First-principles data

We ran LDA on Sb4S3Te3 in C2/m (-1% equibiaxial strain in (001)) and found that its ΔE vs. the undeformed cell is 1.235 meV atom⁻¹ and its half-trace of the in-plane stress tensor (compression negative) is -0.717 GPa.
We ran Tersoff (force field) on Ge3Si in R-3m (+1.5% biaxial strain in the (0001) plane) and found that its ΔE vs. the undeformed cell is 5.791 meV atom⁻¹ and its half-trace of the in-plane stress tensor (compression negative) is 2.746 GPa.
We ran MACE-MPA-0 (machine-learned potential) on γ-TiAl in P4/mmm (+2% uniaxial strain along [100]) and found that its ΔE vs. the undeformed cell is 3.169 meV atom⁻¹ and its uniaxial stress σ (positive in tension) is 3.059 GPa.
We ran r²SCAN on Ta3NbN4O4 in Cm (+1% equibiaxial strain in (001)) and found that its ΔE vs. the undeformed cell is 3.715 meV atom⁻¹ and its half-trace of the in-plane stress tensor (compression negative) is 4.647 GPa.
When tetragonal hafnia (sheared by +4.5% between the [100] and [001] axes) is calculated with PET-OMAD-S (machine-learned potential), the ΔE vs. the undeformed cell is 1.818 meV atom⁻¹ and the shear stress component is 1.090 GPa.
We ran PBE on α-quartz SiO2 in P3221 (-1% biaxial strain in the (0001) plane) and found that its ΔE vs. the undeformed cell is 0.707 meV atom⁻¹ and its half-trace of the in-plane stress tensor (compression negative) is -0.880 GPa.
When Sc2O3 in P-3m1 (+1.2% uniaxial strain along [11-20]) is calculated with rigid-ion Morse (force field) (remark: doubtful: it relaxed to a cell whose proportions differ from the given one's by over 8%), the ΔE vs. the undeformed cell is -7.303 meV atom⁻¹ and the uniaxial stress σ (positive in tension) is -8.414 GPa.
When Ba2HgFeS4 in P4/mmm (+1% equibiaxial strain in (110)) is calculated with PBE (remark: doubtful: it includes the strain energy of another functional's geometry), the ΔE vs. the undeformed cell is -6.107 meV atom⁻¹.
We ran RPBE on Ba2ZrTiO6 in P4/mmm (uniaxially strained by +3% along [110]) and found that its ΔE vs. the undeformed cell is 8.028 meV atom⁻¹ and its uniaxial stress σ (positive in tension) is 5.680 GPa.
We ran PET-OMAD-S (machine-learned potential) on Ag3Cu3SnSb in Pmm2 (+2% equibiaxial strain in (001)) and found that its ΔE vs. the undeformed cell is 4.466 meV atom⁻¹ and its half-trace of the in-plane stress tensor (compression negative) is 1.877 GPa.
We ran PET-OMat-S (machine-learned potential) on KBe2BO3F2 in R32 (uniaxially strained by +0.8% along [11-20]) and found that its ΔE vs. the undeformed cell is 0.435 meV atom⁻¹ and its uniaxial stress σ (positive in tension) is 1.454 GPa.
When KNaH2 in P4/mmm (sheared by +1.5% between the [110] and [001] axes) is calculated with PET-OMat-S (machine-learned potential), the ΔE vs. the undeformed cell is 0.192 meV atom⁻¹ and the shear stress component is 0.209 GPa.
When Cd2HgZnS4 in P3m1 (+1.6% equibiaxial strain in (0001)) is calculated with PET-OMAD-S (machine-learned potential), the ΔE vs. the undeformed cell is 3.727 meV atom⁻¹ and the half-trace of the in-plane stress tensor (compression negative) is 1.530 GPa.
We ran PBE on HfTiZr2S8 in C222 ((100) in-plane biaxial strain of +3%, no out-of-plane cell relaxation) and found that its ΔE vs. the undeformed cell is 13.63 meV atom⁻¹ and its half-trace of the in-plane stress tensor (compression negative) is 3.091 GPa.
We ran rigid-ion Morse (force field) on MgZn2O3 in P63mc (+2% equibiaxial strain in (10-10)) and found that its ΔE vs. the undeformed cell is 4.202 meV atom⁻¹ and its half-trace of the in-plane stress tensor (compression negative) is 2.916 GPa.
We ran PBEsol on phenacite-type germanium nitride (-1.5% equibiaxial strain in (0001)) and found that its ΔE vs. the undeformed cell is 7.958 meV atom⁻¹ and its half-trace of the in-plane stress tensor (compression negative) is -6.295 GPa.